| compound | case | method | remark | result |
|---|---|---|---|---|
| reaction cyclo[C(CH)CHCHCHCH]* → cyclo[CCHCHCHCH]* + CH* on Ni-terminated δ-Ni2Si(100) (axes b < a < c) | - | optB88-vdW//rev-vdW-DF2 | not checked against measurements | reaction energy for separately adsorbed reactants and products 0.97 eV |
| methylated amorphous SiO2 (a model of SiOCH), with 2.8 Si-CH3 and 1.4 OH per nm² | reaction OH* + EtSH → SEt* + H2O (EtSH = ethanethiol), 1.45 nm² cell | HSE06-D3(BJ)//r2SCAN+rVV10 | not checked against measurements; one patch of a glass that a learned potential made; the slab may have a lower form | ΔE, separated reactants → adsorbed products -0.07 eV; net reaction energy with reactants and products at infinite separation 0.25 eV; product desorption energy 0.32 eV |
| the reaction H2* → 2 H* on Ir(111) precovered with 2.5 (MeCp) per nm² | 1.61 nm² cell | RPBE//rev-vdW-DF2 | not checked against measurements | reaction energy for separately adsorbed reactants and products -0.44 eV |
| the reaction CCHCCHC* → CCHC* + CHC* on Ru(0001) | - | r2SCAN+rVV10//rev-vdW-DF2 | not checked against measurements | reaction energy for separately adsorbed reactants and products 0.03 eV |
| SiF3* → SiF2* + F* on Ni/Si-terminated NiSi(111) | - | r2SCAN+rVV10//rev-vdW-DF2 | not checked against measurements | reaction energy for separately adsorbed reactants and products -0.34 eV |
| the reaction CH3CH(CH3)CH3* → CH3CH(CH2)CH3* + H* on Al-terminated RuAl(100) | - | RPBE//rev-vdW-DF2 | not checked against measurements | reaction energy for separately adsorbed reactants and products 0.25 eV |
| the reaction Al(CH3)3Cl* + MoCl3* → Al(CH3)2Cl* + Mo(CH3)Cl3* on Mo(110) | - | rev-vdW-DF2 | this method puts whole depositions too far uphill; a pose with a barely broken bond is lower; a bond is so stretched that an adsorbate may be little more than its pieces | reaction energy for separately adsorbed reactants and products -1.51 eV |
| H–N bond cleavage in adsorbed NH, leaving H* and N*, on CoSi(100) with mixed Co/Si termination | - | rev-vdW-DF2 | not checked against measurements | reaction energy for separately adsorbed reactants and products 0.68 eV |
| elementary step CH3N(C)CH2C* + * → CH3N(C)CHC* + H* on Ni(111) | - | optB88-vdW//rev-vdW-DF2 | not checked against measurements | reaction energy for separately adsorbed reactants and products 0.01 eV |
| clean (110) surface of tungsten | reaction [C4H10O3Si]H* + MoCl5 → [C4H10O3Si]MoCl4* + HCl at a full inhibitor layer of butyltrihydroxysilane (bound by Si(nBu)(OH)3 → SiC4H11O3* + ½ H2; 5.4 per nm²), 1.48 nm² periodic slab model | rev-vdW-DF2//r2SCAN+rVV10 | not checked against measurements | net reaction energy with reactants and products at infinite separation 0.94 eV |
| amorphous Si3N4 with surface densities of 4.3 NH2 and 4.3 NH per nm² | reaction W(CO)6 → W(CO)5* + CO, 1.16 nm² periodic slab model | HSE06-D3(BJ)//r2SCAN+rVV10 | not checked against measurements; its edge-sharing tetrahedra may be unusually reactive; one patch of a glass that a learned potential made; the slab has a lower form | ΔE, separated reactants → adsorbed products -0.50 eV; net reaction energy with reactants and products at infinite separation -0.14 eV; product desorption energy 0.36 eV |
| the reaction Rh(acac)(cod)* → Rh(CH3C(O)CHC(CH2)O)(cod)* + H* on Rh(111) | acac: acetylacetonate, cod: 1,5-cyclooctadiene | rev-vdW-DF2 | this method puts whole depositions too far uphill | reaction energy for separately adsorbed reactants and products -0.30 eV |
| SiH3Br_ads → SiH2Br_ads + H_ads on silicon-terminated tetragonal MoSi2(112) | - | r2SCAN+rVV10//rev-vdW-DF2 | not checked against measurements | reaction energy for separately adsorbed reactants and products -1.24 eV |
| elementary step CNH* + * → CN* + H* on Cu(111) | - | r2SCAN+rVV10//rev-vdW-DF2 | not checked against measurements | reaction energy for separately adsorbed reactants and products -0.32 eV |
| amorphous Ta2O5 surface bearing 4.7 OH groups per nm² | reaction [C2H5O]* + MoO2Cl2 → Cl* + [C2H5O]MoO2Cl at a full inhibitor layer of ethanol (bound by EtOH + OH* → C2H5O* + H2O; 4.7 per nm²), less one molecule per cell,, 1.27 nm² periodic slab model | optB88-vdW//r2SCAN+rVV10 | not checked against measurements; in the adsorbed product the ligand only bridges to the surface; one patch of a glass that a learned potential made; the slab has a lower form | ΔE, separated reactants → adsorbed products -0.84 eV |
| amorphous Al2O3 surface bearing 7.2 OH groups per nm² | reaction O-H* + Mo(NtBu)2(NMe2)2 → O-Mo(NtBu)2(NMe2)* + HNMe2 (Mo(NtBu)2(NMe2)2 = bis(tert-butylimido)bis(dimethylamido)molybdenum) at a full inhibitor layer of bis(dimethylamino)dimethylsilane (bound by SiMe2(NMe2)2 + H* → SiC4H12N* + C2H7N; 1.8 per nm²), less one molecule per cell,, 1.11 nm² periodic slab model | HSE06-D3(BJ)//r2SCAN+rVV10 | not checked against measurements; one patch of a glass that a learned potential made; the slab has a lower form | ΔE, separated reactants → adsorbed products -1.58 eV; net reaction energy with reactants and products at infinite separation -1.48 eV |